First-principles data

| crystal | symmetry | functional | theoretical band gap by G0W0 [eV] | width of the top group of valence bands by G0W0 [eV] | theoretical excess of G0W0's gap over the width of the top valence bands [eV] | depth of the outer core band under the valence top by G0W0 [eV] | empty range above the outer core band [eV] | theoretical excess of G0W0's gap over the outer core band's depth [eV] |
|---|---|---|---|---|---|---|---|---|
| BaHg2(AsO4)2 | No. 2 | G0W0 for the filled bands (from r2SCAN, with r2SCAN's spin-orbit coupling) | 3.03 | 6.91 | -3.89 | 10.37 | 1.83 | -7.34 |